Computed values

Compound & Space group & Theory & ΔE_f [eV per atom] \\
\hline
Li₁₉Cu₂Zn₃Si₈ & R3m, rhombohedral & DFT-r2SCAN & -0.28 \\